Calculated properties

According to r2SCAN+rVV10, a monoclinic MoO2(10-1)/orthorhombic Ag2SO4(001) junction (remark: this method failed a lab check: work of separation) has a work of separation W_sep of 1.24 J/m2. At the r2SCAN+rVV10 level, a hexagonal Pt2Ge(10-10)/cubic CoSi2(110) junction, lattice match 3 shows a work of separation W_sep of 3.32 J/m2, a shortest nearest-neighbor distance across the interface of 2.34 Å and a work function of Pt2Ge minus that of CoSi2 of 0.103 eV. At the r2SCAN+rVV10 level, I4/mmm Bi2O2Te(103) on Cmce Bi2TeO6(111) shows a work of separation W_sep of 1.19 J/m2, a shortest nearest-neighbor distance across the interface of 2.29 Å and a potential step due to the interface dipole of -0.377 eV. According to r2SCAN+rVV10, a TaN(11-20) (P-6m2)/tetragonal AgInS2(103) junction, lattice match 2 (remark: this method failed a lab check: work of separation) has a work of separation W_sep of 2.53 J/m2. According to r2SCAN+rVV10, VN(001) with a NiAl(110) overlayer has a work of separation W_sep of 1.86 J/m2, an interfacial work of adhesion (bounded above by 2γ of the metal) of 1.86 J/m2, an angle of contact of 94.0 degrees and an interfacial separation of 2.23 Å. According to r2SCAN+rVV10, a tetragonal HfO2(100)/rhombohedral InSe(0001) junction, lattice match 2 has a work of separation W_sep of 0.503 J/m2, a shortest nearest-neighbor distance across the interface of 3.00 Å and a potential step due to the interface dipole of 0.321 eV. At the r2SCAN+rVV10 level, a cubic TmMg(100)/tetragonal Cu2ZnGeS4(001) junction (remark: this method failed a lab check: work of separation) shows a work of separation W_sep of 3.38 J/m2. At the r2SCAN+rVV10 level, a cubic AlP(110)/cubic Ca3SnO(110) junction shows a work of separation W_sep of 0.955 J/m2, a shortest nearest-neighbor distance across the interface of 2.64 Å and a potential step due to the interface dipole of 2.13 eV.